HSE06 on r2SCAN geometries gives the (111) intrinsic stacking fault in Cd1 Te1 [F4̄3m] (with 2×10²⁰ free electrons per cm³) (remark: not checked against measurements) a fault energy per unit area of 10.4 mJ/m².